Computed values

As4BeCdGe2 (No. 82) by r2SCAN => average electron effective mass 0.21 m0
BrFPb, two-dimensional (2D) nanosheet, on the lattice of PbFI by PBEsol => average electron effective mass 0.47 m0
Cd2SiTe4 (I-42m) by AM05 => average electron effective mass 0.17 m0
PSF3 (Pmn21), at 2 GPa by rev-vdW-DF2 => average electron effective mass 0.63 m0
MgO8P2Sn (No. 12), +1% biaxial strain in the (010) plane by PBEsol => average electron effective mass 0.55 m0
KHCl2 (I4/mcm) by r²SCAN+rVV10 => average electron effective mass 0.42 m0
cotunnite HfO2 (Pnma), +3% biaxial strain in the (001) plane, other dimensions held by GLLB-SC => average electron effective mass 1.07 m0
AsBi2Mg6N (No. 225) by r2SCAN => average electron effective mass 0.05 m0
CaSe (Pm-3m) by MS-B86bl => average electron effective mass 0.47 m0
CSe2 (No. 136) by HSE06+D3 => average electron effective mass 1.22 m0
F6LaNaRb2 (No. 87) by r2SCAN => average electron effective mass 0.52 m0
Br2Li4O (No. 139) by LDA => average electron effective mass 0.42 m0
K2AgAuS2 (C2/m) by HSE06 => average electron effective mass 0.42 m0
3R-MoS2 by GFN1-xTB (tight binding) (remark: doubtful: it relaxed to a cell whose proportions differ from the given one's by over 8%) => average electron effective mass 0.80 m0; vs experiment: MoS2 (P63/mmc): electron mass = 0.85 m_e (approximate, electron-doped surface layer, density of order 1e13 cm-2, ARPES)
C2Ca (No. 139), +4.5% biaxial strain in the (001) plane by mBJ => average electron effective mass 0.52 m0
AsCl2F (No. 8), at 2 GPa by PBEsol+D3(BJ) => average electron effective mass 0.75 m0